First-principles data

| Formula | Case | Theory | Remark | Result |
|---|---|---|---|---|
| baddeleyite-type HfO<sub>2</sub> | pair made of a vacancy on the O sublattice and an Al-for-Hf substitution, O site with 3 Hf ligands, mean bond length 2.08 Å, net spin moment 1 μB when the charge is 0 and 0 μB when it is -1, metastable geometry at charge -1 | HISS | such values missed their lab check | vertical absorption energy for exciting an electron from the defect at charge -1 to the conduction band 2.13 eV |
| bixbyite In<sub>2</sub>O<sub>3</sub> | Cd-for-In substitution, 6-coordinate In site, mean In–O bond length 2.19 Å, spin-only moments 2 μB (charge +1) and 1 μB (charge 0) | HISS | the same atoms are lower as another defect; the host also self-traps holes; such values missed their lab check | vertical photoionization energy for hole emission from charge state +1 2.08 eV |
| monoclinic ZrO<sub>2</sub> | N at an interstitial site, spin-polarized, total moment 0 μB at charge state +5 and 1 μB at charge state +4, not the lowest-energy structure but a metastable one at charge state +5 | DD-r²SCAN | a lower electronic state was found; one charge is never the lowest (negative U); an unsure charge correction; the host also self-traps holes; such values missed their lab check | vertical photoionization energy for hole emission from charge state +5 2.24 eV |
| sapphire (Al<sub>2</sub>O<sub>3</sub>) | pair made of a vacancy on the O sublattice and an Y-for-Al substitution, spin state with total moment 1 μB for defect charge -1 and 0 μB for defect charge -2 | hybrid DFT (HSE06) | the spin is unsure; such energies were too low in their lab check | vertical absorption energy for exciting an electron from the defect at charge -2 to the conduction band 1.52 eV; vertical emission energy for radiative hole capture at charge state -2 6.59 eV |